Calculated properties

Q: What does optB88-vdW//r²SCAN+rVV10 give for the reaction SiH3(NiPr2) → SiH2(NiPr2)* + H* (SiH3(NiPr2) = (diisopropylamino)silane) at a full inhibitor layer of aniline (bound by aniline → C6H6N* + ½ H2; 2.0 per nm²) on bare tungsten(110) (1.48 nm² cell) (remark: not checked against measurements)?
A: The transition-state energy relative to the separated reactants is -3.07 eV, the ΔE‡ (from the adsorbed state) is 0.02 eV and the adsorbed-product state energy with respect to the isolated reactants is -3.41 eV.